Simulation summary

La3Ag2NiGaSn2 in Amm2 was studied in SevenNet-l3i5 (machine-learned potential), where its polycrystalline transverse sound velocity equals 1.447 km s⁻¹ and its Debye temperature from elastic constants equals 166.5 K.

GaAl3N3P in Cm was studied in DFT-PBEsol, where its average DOS within approximately ±0.4 eV of the Fermi level equals 0.127 states/eV per atom.

Within DFT (r2SCAN), Ti2Sn (0 0 1) in Pnma (17.1 Å slab) is found to have a computed E_gap of 0.00 eV.

Within DFT-PBEsol, Ir2PdSi2 in P4/mbm is found to have an average DOS within approximately ±0.4 eV of the Fermi level of 0.341 states/eV per atom.

An In atom occupying a Zn lattice site (InZn) (site 2 of 2) in Zn2SnGeO6 in R3 (site fraction 1/8) was studied in DFT (r2SCAN), where its lattice parameter a equals 5.202 Å, its cell parameter along the c axis equals 13.71 Å, its average distance from the dopant site to its 3 nearest neighbors equals 2.081 Å and its relative variation of the volume per atom equals 2.926 %.

Within BEEF-vdW, a neutral Al-site vacancy (VAl) (site 3 of 4) in In4Al4PAs7 in R3m (periodic cell with 48 atoms) (remark: doubtful: the moment doesn't fit the electron count, so bands are partly filled on this k-mesh) is found to have a net spin magnetisation per cell of 0.624 μB and a maximum spin magnetic moment on a single atom of 0.053 μB.

FeZn2 (0 0 1) in Cmcm (10.5 Å slab) was studied in DFT-PBEsol, where its surface energy equals 1.47 J/m^2.

Within DFT-PBEsol, a thin (010)-oriented layer of Ta2NbP (roughly 14 angstroms thick, using the ordered phase's crystallographic axes, outermost niobium atoms replaced by zirconium) is found to have a mean NN distance of 2.534 Å, a vertical distance between the top and bottom atoms of 13.39 Å and a distance from a substituted site to the nearest host atom in the film of 2.571 Å.

Within DFT-PBEsol, a neutral Sn-site vacancy (VSn) in Pt6PdSn in P4/mmm (periodic cell with 32 atoms) is found to have an average DOS within approximately ±0.4 eV of the Fermi level of 1.091 states/eV per atom.

Within hybrid DFT (HSE06), Rb2ZrBr3Cl3 in Fmm2 is found to have an E_f of -1.98 eV per atom.

AuAl8 in I4/mmm was studied in HSE03, where its average DOS within approximately ±0.2 eV of the Fermi level equals 0.290 states/eV per atom.

Within hybrid DFT (HSE06), an Au atom occupying a Mg lattice site (AuMg) in MgSeO4 in Pnma (site fraction 1/8) is found to have a computed width of the largest electronic gap close to E_F of 2.471 eV, a computed energy gap between occupied and unoccupied states of 2.471 eV, a net spin magnetisation per cell of 1 μB and a maximum spin magnetic moment on a single atom of 0.603 μB.